Calculated properties

binary-encounter-Bethe (BEB) theory on Hartree-Fock orbitals with an ωB97M-V threshold predicts that gaseous SiH3(nPr) (name: propylsilane) (remark: this method missed its lab check) has a maximum total EI cross section of 12.4 Å². LAK on r2SCAN geometries gives SnO2 (P42/mnm) heavily doped with Se to 1.7×10²¹ cm⁻³ (3.12% substitution of O) (periodic array of neutral dopants, undoped r2SCAN lattice, site symmetry m, no SOC) (remark: not checked against measurements; another form is close in energy, and other methods may prefer it) a calculated mean energy of the lowest dopant-induced gap band relative to the valence-band maximum of 0.32 eV, a calculated impurity band bottom of the lowest in-gap band, above the VBM of 0.21 eV, a calculated upper edge of the lowest in-gap impurity band above the VBM of 0.44 eV, a percent occupancy of the lowest impurity band in the forbidden gap of 100 %, a Se contribution to the lowest impurity band within the band gap of 24 % and a fraction on the neighbours of Se of the lowest impurity band in the gap of 10 %. r²SCAN predicts that a Zn atom (bonded to 4 O; 2.98 Å from the defect) at interstitial H (charge -1; as a hydroxyl; nearest metals Ga at 2.4 Å, Zn at 2.5 Å, Ga at 2.8 Å, In at 2.8 Å and Zn at 3.0 Å) in amorphous In-Ga-Zn oxide (In:Ga:Zn = 1:4:1) (remark: not checked against measurements; a learned potential made the glass; metals trap two of the electrons, and in HSE06 such forms are almost never as stable as charge +1; without the cell's charged background, about 0.2 eV higher per unit of positive charge; with the core hole its sign may differ) has a Zn 1s BE shift (initial state only) vs. mean Zn BE of the defect-free film of -0.05 eV and an initial-state Zn 1s core-level shift (CLS) from the same atom's binding energy in the pristine structure of 0.11 eV. HSE predicts that phosphorus substituting for silicon with added hydrogen close to the interface between Al2O3 and Si(001) (3.2 Å beneath the top (001) surface of Si in contact with Al2O3, interface 1) (remark: one site in one model; includes a wider rearrangement of the stack; the passivant doesn't stay bonded at the defect; not checked against measurements) has a binding energy Eb with respect to a free H atom (EF at the Si VBM, Eb > 0 if bound) of 1.15 eV, an E_bind (isolated H atom reference, EF = EV + Eg/2 of Si, > 0 if bound) of 1.53 eV and a binding energy Eb with respect to a free H atom (EF at the Si CBM, Eb > 0 if bound) of 2.09 eV. LAK on r2SCAN geometries predicts that an O atom (bonded to 3 In; to 4 In without the defect; 3.08 Å from the defect) at interstitial H (charge -1; as H on metal; nearest metals In at 1.8 Å, In at 2.3 Å, In at 2.4 Å, In at 3.6 Å and In at 3.7 Å) in a-In-Zn-O (cation ratio In:Zn = 5:1) (remark: such values missed their lab check; a learned potential made the glass; usually not the lowest form at this charge; includes a lasting rearrangement of the glass) has a ¹⁷O quadrupolar coupling constant C_Q of 3.64 MHz. rev-vdW-DF2 predicts that the inward H diffusion step at the TiSi(210) surface terminated by Si and Ti (axes b < c < a, the most weakly bound atom of an adsorbed layer of 10.3 H atoms/nm² (10 per cell), with the others left on the surface, from its most stable site on the surface to that up to 2.15 Å deep) (remark: not checked against measurements; the saddle leads to a state with another adatom moved) has an overall classical barrier height (ZPE excluded) of 0.60 eV, a ZPE correction to Ea of 0.02 eV and a pre-exponential factor at 300 °C of 8.3e+12 s⁻¹. r2SCAN on r2SCAN+rVV10 geometries predicts that a Si atom (bonded to 4 F, and to 2 O of the surface) of intact adsorbed SiF4 on hydroxylated monoclinic ZrO2(-111) surface (4.5 bridging OH/nm²) (areal coverage of 0.75 per square nanometer) (remark: a bond of the surface opens) has a Bader charge on Si in the ground state of 3.29 e, a Si Bader charge (core-hole state, incl. hole charge) of 3.51 e and a Bader electrons gained by the adsorbate upon core-hole creation (overestimates the charge transfer) of 0.40. r²SCAN gives S at the Σ5 (210)[001] symmetric tilt grain boundary in bcc W (substituting on the most compressed W site, one solute atom per 0.90 nm²) (remark: this method missed its lab check) a segregation energy relative to a substitutional site in bulk W (negative = favorable segregation) of -1.50 eV.